{"compound": "Cl⁺ fragment ion production via e⁻ + BClBr₂ → BBr₂ + Cl⁺ + 2e⁻ in the gas phase", "method": "ωB97M-V//ωB97X-D3(BJ)", "remark": "not checked against measurements", "thermodynamic threshold energy at 0 K [eV]": 18.11}